{"formula": "Hf3O3N2", "sg": "No. 63", "case": "substitutional carbon impurity at the oxygen site (C_{O}), site 4c at 0 0.75 0.25", "xc": "HSE06", "remark": "further charges may be stable", "transition level above valence band (+4/+2) [eV]": 1.67, "transition level below conduction band (+4/+2) [eV]": 2.91, "transition level above valence band (+2/-2) [eV]": 1.87, "transition level below conduction band (+2/-2) [eV]": 2.70}
{"formula": "Y2Mo3O12", "sg": "No. 113", "case": "substitutional carbon impurity at the oxygen site (C_{O}), site 4e at 0.37 0.87 0.69", "xc": "HSE06", "remark": "further charges may be stable", "transition level above valence band (+4/+3) [eV]": 1.28, "transition level below conduction band (+4/+3) [eV]": 3.74, "transition level above valence band (+3/+2) [eV]": 2.18, "transition level below conduction band (+3/+2) [eV]": 2.84, "transition level above valence band (+2/+1) [eV]": 2.97, "transition level below conduction band (+2/+1) [eV]": 2.05}
{"formula": "C12H12HoNaO12(001) surface", "sg": "No. 20", "case": "top layer O, then O and O, from the bulk band edges", "xc": "HSE06", "remark": "4f levels left out", "electron affinity [eV]": 3.9}
{"formula": "Cs2MgCl4", "sg": "Pnma", "case": "(101) surface, ending in half a plane of Cl over half a plane of Cl and CsMg, from the bulk band edges", "xc": "HSE06", "electron affinity [eV]": 1.7}